Calculated properties

crystal, symmetry, system, method, remark, result
TaPd7, I4/mmm, -, DFT (r2SCAN), -, electronic DOS in a window of about ±0.2 eV centered on the Fermi energy 0.399 states/eV per atom
tetragonal AgIn2MnTe4, #121, -, DFT-LDA, -, electronic DOS in a window of about ±0.2 eV centered on the Fermi energy 0.358 states/eV per atom; spin polarisation near the Fermi level -79.81 %; maximum atom-resolved spin moment 3.719 μB
rhombohedral CrMn2S6Ti, #146, -, DFT (r2SCAN), not the ground state, electronic DOS in a window of about ±0.2 eV centered on the Fermi energy 0.343 states/eV per atom; spin polarisation near the Fermi level 99.99 %; maximum atom-resolved spin moment 4.084 μB
rhombohedral CuRu3Y2, #166, -, SCAN, -, electronic DOS in a window of about ±0.2 eV centered on the Fermi energy 0.938 states/eV per atom
tetragonal Ge4NiZr, #123, (001) plane strained biaxially by +1%, DFT (r2SCAN), -, electronic DOS in a window of about ±0.2 eV centered on the Fermi energy 0.426 states/eV per atom; E_strain 1.447 meV atom⁻¹; mean biaxial stress (tension positive) 1.425 GPa
tetragonal CdRhSi2, #129, cell parameters taken from ZnRhSi2, hybrid DFT (HSE06), -, electronic DOS in a window of about ±0.2 eV centered on the Fermi energy 0.239 states/eV per atom
EuGe2-type barium silicide, -, -, MS1, -, electronic DOS in a window of about ±0.2 eV centered on the Fermi energy 0.216 states/eV per atom; Fermi-surface average of v_F 5.559 10⁵ m/s
tetragonal Mn3TaTi2, #123, -, MN12-L, -, electronic DOS in a window of about ±0.2 eV centered on the Fermi energy 0.932 states/eV per atom
monoclinic NbPt2S4Te2, #12, cell parameters taken from VPt2S4Te2, DFT-LDA, -, electronic DOS in a window of about ±0.2 eV centered on the Fermi energy 0.562 states/eV per atom
tetragonal BaGe2IrPb, #107, -, DFT-LDA, -, electronic DOS in a window of about ±0.2 eV centered on the Fermi energy 0.348 states/eV per atom
hexagonal AuNi3, #194, -, AM05, -, electronic DOS in a window of about ±0.2 eV centered on the Fermi energy 1.861 states/eV per atom; spin polarisation near the Fermi level -76.95 %; maximum atom-resolved spin moment 0.492 μB
V3Mn4Si, R-3m, -, DFT (r2SCAN), doubtful, electronic DOS in a window of about ±0.2 eV centered on the Fermi energy 0.382 states/eV per atom; spin polarisation near the Fermi level -85.27 %; maximum atom-resolved spin moment 1.414 μB
tetragonal Cs3FeS4, #139, -, DFT (PBEsol), not the ground state, electronic DOS in a window of about ±0.2 eV centered on the Fermi energy 0.750 states/eV per atom; spin polarisation near the Fermi level -22.81 %
cubic Ir2MnSn, #225, cell parameters taken from MnIr2Ga, DFT-LDA, -, electronic DOS in a window of about ±0.2 eV centered on the Fermi energy 0.822 states/eV per atom; Fermi-surface average of v_F 2.568 10⁵ m/s; spin polarisation near the Fermi level -38.19 %; maximum atom-resolved spin moment 3.423 μB
hexagonal CrNiSb2, #194, cell parameters taken from NiWSb2, optB86b-vdW, -, electronic DOS in a window of about ±0.2 eV centered on the Fermi energy 0.688 states/eV per atom; spin polarisation near the Fermi level -11.09 %; maximum atom-resolved spin moment 2.809 μB
MgScPt2Ga2, P-3m1, -, HSEsol, -, electronic DOS in a window of about ±0.2 eV centered on the Fermi energy 0.338 states/eV per atom